At the transition-state theory on rev-vdW-DF2//r2SCAN+rVV10 (no better than guessing on published processes) level, the initial uptake of MoCl5 after the inhibitor 1-octanethiol (100 Pa; a full layer wherever it stays) on bare Mo(110) versus amorphous SiO2 with 4.1 OH per nm² (precursor at 10 Pa) (remark: this method missed its lab check on sticking probabilities; first steps on ideal surfaces, not a film's selectivity; one patch of a glass that a learned potential made; the slab has a lower form; this approach missed its lab check on selectivity; uptake on Mo(110) is rough; uptake on SiO2 may be too low) shows a log10 of the ratio of the uptake rate on Mo(110) to that on SiO2 at 250 °C of -25.2, a log10 of the ratio of the uptake rate on Mo(110) to that on SiO2 at 400 °C of -19.6 and a log10 of the ratio of the uptake rate on Mo(110) to that on SiO2 at 550 °C of -16.0.